monoclinic HfO2 (P21/c, no. 14), magnesium substitutional on hafnium, charge -1, spin 1/2, about C1 symmetry, nucleus: O with 3 Hf at 2.04 to 2.18 Å, 2.71 Å from the atom with the most spin by DD-PBE0 on HSE06 geometries (remark: this charge is never the stable one; the sign means little, as η is near 1) -> quadrupole coupling eQVzz/h of ¹⁷O 1.31 MHz
alpha-Al2O3 (R-3c, no. 167), germanium-vacancy pair (Ge_{Al}–V_{Al}), charge +1, spin 3/2, about C3 symmetry, nucleus: O with 4 Al at 1.86 to 2.04 Å, 2.28 Å from the atom with the most spin, mean of 3 alike by r²SCAN on HSE06 geometries (remark: a state with opposed spins is lower; the ground state is unsure) -> quadrupole coupling eQVzz/h of ¹⁷O 3.36 MHz, net spin on the atom (in its Voronoi cell) 0.158 electrons
α-quartz SiO2 (P3221), Pb on Si's site, charge +1, spin 1/2, about C1 symmetry, nucleus: O with 2 Si at 1.59 to 1.64 Å, 2.49 Å from the atom with the most spin by r²SCAN on HSE06 geometries (remark: HSE06, which gave the structure, may spread the hole too far) -> quadrupole coupling eQVzz/h of ¹⁷O -4.50 MHz, net spin on the atom (in its Voronoi cell) 0.101 electrons
zircon-type HfSiO4, phosphorus substitutional on silicon, charge 0, spin 1/2, about C2 symmetry, nucleus: O with 1 Si at 1.63 Å and 2 Hf at 2.12 to 2.26 Å, 3.31 Å from the atom with the most spin, mean of 2 alike by r²SCAN on HSE06 geometries (remark: this charge is never the stable one) -> quadrupole coupling eQVzz/h of ¹⁷O -2.52 MHz, net spin on the atom (in its Voronoi cell) 0.015 electrons
MgO (Fm-3m, no. 225), magnesium vacancy, charge -1, spin 1/2, about C4v symmetry, nucleus: O with 5 Mg at 2.14 to 2.22 Å, with the most spin by r²SCAN on HSE06 geometries (remark: HSE06, which gave the structure, may spread the hole too far) -> quadrupole coupling eQVzz/h of ¹⁷O -10.5 MHz, net spin on the atom (in its Voronoi cell) 0.578 electrons
B4 ZnO, platinum substitutional on zinc, charge +2, spin 1, about C3v symmetry, nucleus: O with 1 Pt at 2.01 Å and 3 Zn at 2.02 to 2.07 Å, 2.01 Å from the atom with the most spin, mean of 3 alike by r²SCAN on HSE06 geometries (remark: the ground state is unsure) -> quadrupole coupling eQVzz/h of ¹⁷O -5.25 MHz, net spin on the atom (in its Voronoi cell) 0.269 electrons
HfZrO4 (Pc, no. 7), native oxygen interstitial, polar orthorhombic phase, Hf and Zr in alternate (001) planes, charge +1, spin 1/2, about C1 symmetry, nucleus: O with 1 O at 1.31 Å, 1 Hf at 2.14 Å and 1 Zr at 2.21 Å, part of the defect and with the most spin by PBEsol on HSE06 geometries (remark: this charge is never the stable one; the sign means little, as η is near 1) -> quadrupole coupling eQVzz/h of ¹⁷O -12.9 MHz
InGaZnO4 (P2/m, no. 10), antimony substitutional on gallium, Ga and Zn ordered in rows, charge +1, spin 1/2, about Cs symmetry, nucleus: O with 1 Ga at 1.88 Å, 1 Sb at 2.02 Å and 1 Zn at 2.03 Å, 2.02 Å from the atom with the most spin, mean of 2 alike by r²SCAN on HSE06 geometries (remark: this charge is never the stable one) -> quadrupole coupling eQVzz/h of ¹⁷O 5.31 MHz, net spin on the atom (in its Voronoi cell) 0.140 electrons
bixbyite In2O3 (Ia-3, no. 206), interstitial nitrogen atom, charge +1, spin 1, about C1 symmetry, nucleus: O with 4 In at 2.17 to 2.23 Å, 2.72 Å from the atom with the most spin by DD-PBE0 on HSE06 geometries (remark: the sign means little, as η is near 1) -> quadrupole coupling eQVzz/h of ¹⁷O -1.42 MHz
monoclinic ZrO2, oxygen–zirconium divacancy (V_{O}–V_{Zr}), charge -3, spin 1/2, on the O site with 3 Zr at a mean 2.09 Å, about C1 symmetry, nucleus: O with 4 Zr at 2.16 to 2.28 Å, 2.25 Å from the atom with the most spin by r²SCAN on HSE06 geometries (remark: the sign means little, as η is near 1) -> quadrupole coupling eQVzz/h of ¹⁷O -0.61 MHz
cubic Y2O3 (Ia-3, no. 206), native oxygen interstitial, charge -1, spin 1/2, about C1 symmetry, nucleus: O with 4 Y at 2.23 to 2.30 Å, 2.71 Å from the atom with the most spin by r²SCAN on HSE06 geometries (remark: this charge is never the stable one) -> quadrupole coupling eQVzz/h of ¹⁷O -0.90 MHz, net spin on the atom (in its Voronoi cell) 0.054 electrons
hexagonal La2O3 (P-3m1, no. 164), native oxygen interstitial, charge -1, spin 1/2, about C2h symmetry, nucleus: O with 4 La at 2.35 to 2.41 Å and 1 O at 2.47 Å, 2.47 Å from the atom with the most spin, mean of 2 alike by r²SCAN on HSE06 geometries (remark: this charge is never the stable one) -> quadrupole coupling eQVzz/h of ¹⁷O -0.82 MHz, net spin on the atom (in its Voronoi cell) 0.120 electrons